Zn atom occupying an Cu site in amorphous Cu50Zr50, averaged over sites | r2SCAN (remark: a learned potential made the glass) | magnetic moment of the zinc atom, m(Zn): 0 Bohr magnetons | nearest-neighbour distance from Zn: 2.49 Å
Zr [P6_3/mmc, hexagonal], interstitial zinc (Zn_i) diffusion | r2SCAN | Zn magnetic moment in the lowest-energy configuration: 0 Bohr magnetons | defect relaxation volume in the ground state: 18.6 Å³ | minimum Zn-Zr distance in the ground state: 2.52 Å